Within HSE03, a (001)-oriented Mg3Pd3Ga2 surface in Cmcm (19.6 Å film) is found to have a work function of 4.3 eV.

A two-dimensional crystal of KOsOBr4 was studied in PBEsol, where its work function equals 6.3 eV.

Within r2SCAN, a (110)-oriented tetragonal GeP surface in I4mm (7.5 Å film) is found to have a work function of 4.7 eV.

a (110)-oriented TiNb3 surface in Fm-3m (18.4 Å film) was studied in r2SCAN, where its work function equals 4.6 eV.